First-principles data

DFT (PBE) predicts that a neutral vacancy on the O sublattice (V$_{\mathrm{O}}$) (4-fold site) in TiHf$_{3}$O$_{8}$ (I$\bar{4}$2m) (24-atom cell, from the pure elements) (remark: doubtful: it includes the strain energy of another functional's geometry) has an E$_{f}$ of 5.55 eV.

PET-OMat-S (machine-learned potential) gives a neutral Cs vacancy in CsCl-type CsH (Pm-3m) (32-atom cell, H-rich) an E$_{f}$ of 0.80 eV.

DFT (PBE) gives a neutral vacancy on the Y sublattice (V$_{\mathrm{Y}}$) in Al$_{2}$YLaO$_{6}$ (R32) (40-atom cell, from the pure elements) an E$_{f}$ of 11.63 eV.

DFT (PBE) predicts that a neutral O vacancy in ZnCd3O4 (P-43m) (32-atom cell, from the pure elements) has an E$_{f}$ of 2.31 eV.